DFT results

- AlCa4As in No. 123: optB88-vdW energy of formation -0.62 eV/atom
- Mg2Cs2PAs in No. 99: DFT-PBEsol volume 29.0 Å³/atom
- SnPd2Mn in No. 225: DFT (LDA) (remark: without LO-TO splitting) top optical phonon 182 cm-1
- MnNi5 in Cmmm: HISS density of states within about 0.2 eV of the Fermi level 0.306 states/eV per atom, spin polarisation near the Fermi level -27.03 %, largest spin moment on one atom 4.307 μB
- Al3NPAs in No. 156, +1% biaxial (11-20) strain at constant perpendicular cell length: HSE12 calculated smallest direct gap 0.381 eV, energy relative to the unstrained cell 2.988 meV/atom, mean in-plane stress, positive in tension 2.670 GPa
- Mo3Nb in No. 71, external pressure of 8 GPa: DFT-PBEsol (remark: without LO-TO splitting) top optical phonon 284 cm-1
- Ni2FeTe4 in No. 12, biaxially strained by +1% in the (001) plane: DFT (r2SCAN) longest distance from Fe to its first shell of neighbours 2.827 Å, strain normal to the (001) plane -0.678 %
- Al2BaC2 in No. 164: DFT-PBEsol lowest optical phonon at the zone centre (negative if imaginary) 92.70 cm⁻¹